Computed values

Crystal & Space group & Method & Result \\
\hline
SrBiCuS3 & P21/m & r2SCAN & enthalpy of formation -1.1 eV/atom \\
SnPd$_2$Mg$_8$ & Imm2, #44 & r2SCAN & 4d-projected electron count per Pd site in the occupied bands 9.7; centre of gravity of the occupied Pd 4d states with respect to the Fermi energy -3.20 eV; 5s-projected electron count per Sn site in the occupied bands 1.8; centre of gravity of the occupied Sn 5s states with respect to the Fermi energy -7.86 eV; 5p-projected electron count per Sn site in the occupied bands 4.4; centre of gravity of the occupied Sn 5p states with respect to the Fermi energy -2.87 eV \\